HISS gives K4H3F in I4/mmm (at 6 GPa) a theoretical electronic band gap of 5.40 eV.
HSE06 predicts that ordered Na$_{0.5}$Rb$_{0.5}$BiSe$_{2}$ in No. 5 has a theoretical electronic band gap of 1.84 eV.
HSE06 predicts that Ti$_{3}$VSi$_{4}$ in No. 47 has a theoretical electronic band gap of 0.00 eV.
PBEsol+SOC gives BaCoIrO$_{6}$ in No. 149 a theoretical electronic band gap of 0.00 eV.
HSE06 predicts that ilmenite-type ZnSiO$_{3}$ in No. 148 has a theoretical electronic band gap of 5.96 eV.
PBEsol+DMFT predicts that HfVPtS$_{6}$ in No. 156 (on the lattice of HfNbPtS6) has a theoretical electronic band gap of 0.00 eV.
r2SCAN+rVV10 gives ordered Cd$_{0.5}$Zn$_{1.5}$GeO$_{4}$ in No. 166 a theoretical electronic band gap of 1.78 eV.
evGW0@r2SCAN gives CsIF6 in R-3 (+2% biaxial strain in the (10-10) plane) a theoretical electronic band gap of 7.44 eV.
GW (G0W0 from r2SCAN) predicts that Cs$_{4}$Sn$_{3}$PbSb$_{4}$ in No. 156 (-2.4% biaxial strain in the (10-10) plane, other dimensions held) has a theoretical electronic band gap of 0.44 eV.
DSH gives ordered Sc$_{0.5}$In$_{0.25}$Al$_{0.25}$N in No. 6 (-2% uniaxial strain along [010]) a theoretical electronic band gap of 3.47 eV.
revPBE0+SOC gives ordered GaP$_{0.5}$Sb$_{0.5}$ in No. 160 (-2.4% biaxial strain in the (0001) plane) a theoretical electronic band gap of 0.74 eV.
HSE12 gives Cs$_{2}$CaS$_{2}$ in No. 72 a theoretical electronic band gap of 3.75 eV.